Calculated properties

Formula & Symmetry & Method & Density of states within about 0.4 eV of the Fermi level [states/eV per atom] & Spin polarisation near the Fermi level [%] & Shear modulus (Hill average) [GPa] & Young's modulus (Hill average) [GPa] & Elastic constant C11 [GPa] & Elastic constant C12 [GPa] \\
\hline
CoNi$_{12}$Ag$_3$ & No. 123 & PBEsol & 1.429 & -58.79 & 83.18 & 219.2 & 265.1 & 168.7 \\